{"formula": "NiAs-type CrTe (11-20) surface", "case": "4.0 Å film", "xc": "DFT (PBEsol)", "surface formation energy [J m⁻²]": 0.47}
{"formula": "CaMg2Bi2", "sg": "P-3m1", "case": "(0001) surface, 22.8 Å film", "xc": "PW91", "remark": "doubtful: it includes the strain energy of another functional's geometry", "surface formation energy [J m⁻²]": 0.48}
{"formula": "orthorhombic ordered Zr0.5Ti0.5PtSi (100) surface", "sg": "No. 31", "case": "7.7 Å film", "xc": "DFT (PBE)", "surface formation energy [J m⁻²]": 2.20}
{"formula": "B2 NiAl (110) surface", "case": "6.1 Å film", "xc": "PET-OMat-S (machine-learned potential)", "surface formation energy [J m⁻²]": 1.54}
{"formula": "VAl", "sg": "P4/mmm", "case": "(110) surface, 7.6 Å film", "xc": "PET-MAD-S 1.6 (machine-learned potential)", "surface formation energy [J m⁻²]": 1.92}
{"formula": "trigonal C1 N1 Nb2 (11-20) surface", "sg": "No. 156", "case": "6.6 Å film", "xc": "DFT (PBE)", "surface formation energy [J m⁻²]": 1.44}
{"formula": "RuO2", "sg": "P42/mnm", "case": "(001) surface, 4.6 Å film", "xc": "PET-OMat-S (machine-learned potential)", "surface formation energy [J m⁻²]": 2.01}
{"formula": "bcc Nb (110) surface", "case": "9.3 Å film", "xc": "PET-OMat-S (machine-learned potential)", "surface formation energy [J m⁻²]": 1.99, "experiment": "Nb (Im-3m): mean surface energy = 2.1 J/m² (high temperature, printed temperature unit doubtful)"}